Simulation summary

Formula & Symmetry & Theory & Lowest zone-centre optic mode frequency (negative when imaginary) [cm⁻¹] \\
\hline
Pd7SnP2 & Fmmm & PET-OMat-S (machine-learned potential) & 59.35 \\
titanium nickel germanide Ti$_4$NiGe$_3$ & I4/mcm & DFT (PBEsol) & 88.26 \\
La-Rh-Sn compound La$_2$RhSn$_4$ & Amm2 & r2SCAN meta-GGA & 42.71 \\
Cd$_4$HgSeTe$_4$ & Imm2 & DFT (PBEsol) & 22.08 \\
Nb-Rh-Au compound NbRhAu & I4mm & PET-MAD-S 1.6 (machine-learned potential) & 125.8 \\
In5AsSb4 & Cm & MACE-MPA-0+D3(BJ) (machine-learned potential) & 38.67 \\
Nb-Co-Al compound NbCoAl & Pnma & DFT (PBEsol) & 89.75 \\
HgZnSeTe & P3m1 & DFT (PBEsol) & 19.87 \\
Fe-Al compound Fe$_2$Al & P$\bar{3}$m1 & DFT (PBEsol) & 196.3 \\
Ti-Ir-In compound TiIr$_2$In & P4/mmm & MACE-MPA-0 (machine-learned potential) & 55.73 \\
Ca-Mg-Ga compound CaMgGa$_3$ & I$\bar{4}$m2 & MACE-MPA-0 (machine-learned potential) & 70.07 \\
Hf$_3$Zr$_2$CN$_4$ & I4mm & PET-OMat-S (machine-learned potential) & 89.82 \\
Sr-Sc-Zn compound SrSc$_4$Zn$_5$ & P4/mmm & DFT (PBEsol) & 57.40 \\
Hf-Cu-Zn compound Hf$_2$CuZn$_6$ & P$\bar{3}$m1 & DFT (PBEsol) & 73.26 \\
Ca-Ti-Ir compound CaTi$_2$Ir$_2$ & I4/mmm & DFT (PBEsol) & 109.8 \\
Mg2Cd3STe4 & R3m & DFT (PBEsol) & 20.66 \\